DFT results

## TaNi6Cd in P4/mmm, no. 123, (001) in-plane biaxial strain of -1%
r2SCAN results
lattice constant a: 3.630 Å
lattice constant c: 7.389 Å
density: 11.01 g/cm³
mean distance to the nearest neighbour: 2.547 Å
shortest distance from Ni to its first shell of neighbours: 2.540 Å
longest distance from Ni to its first shell of neighbours: 2.640 Å

## Pt5NiAg4 in P4/mmm, no. 123, constrained to the Pt5NiZn4 lattice
PBEsol results
net magnetic moment: 0.1 μB per atom

## Pb4CdS2Se3 in R3m, no. 160
r²SCANh results
calculated band gap: 1.1 eV

## CrNi2Al in Pm-3m, no. 221
SevenNet-0 (machine-learned potential) results
remark: not the ground state
highest zone-centre vibration of the computed cell: 358.0 cm⁻¹
energy relative to the Fm-3m order: 61.43 meV/atom